IrNb15N16 (space group Fmm2) / r²SCAN / E_f -1.1 eV/atom
MgCa2O3 (space group P-3m1), In incorporated on the Mg sublattice / the study of a defect (r2SCAN, against HSE06's band edges, with one trapped carrier's self-interaction removed) / energy of formation of the defect with the Fermi energy at the gap centre, in the growth limit that favours it -0.38 eV / defect formation energy at mid-gap on the lowest-energy site under the most favorable growth conditions -0.38 eV